| crystal | space group | case | method | result | observed |
|---|---|---|---|---|---|
| Ag2ZnBr4 | P-42m | - | HLE17 | calculated VBM–CBM gap 3.51 eV | - |
| Ta2O5 | Pmmn, No. 59 | Sb_Ta, x_Sb = 25% | HSE06 | calculated largest spacing between adjacent energy levels near the Fermi level 3.128 eV; calculated electronic gap between occupied and empty levels 3.128 eV | undoped Ta2O5 (phase not stated): band gap = 3.85 eV (crystalline) |
| TaNbNi(100) | Fddd, No. 70 | 7.5 Å thick film | r2SCAN | specific surface energy 2.59 J m-2 | - |
| Rb2TeO4 | I4/mmm, No. 139 | neutral V_Rb, 35-atom simulation cell | PBEsol | total spin magnetic moment of the cell 1 μB; largest local magnetic moment (spin contribution) 0.064 μB | - |